DFT results

We ran PBEsol on MgCoIn2 in #136 and found that its magnetic moment is 0.00 μB per atom.